DFT results

At the r²SCAN level, an In atom (bonded to 4 O at 2.03 to 2.08 Å) in a-InGaZnO4 (low density, 5.53 g/cc) (defect-free, quenched sample 6) (remark: such values missed their lab check, which had only other elements; a learned potential made the glass) shows a quadrupole coupling C_Q of ¹¹⁵In of -188 MHz and a field-gradient asymmetry η of 0.70.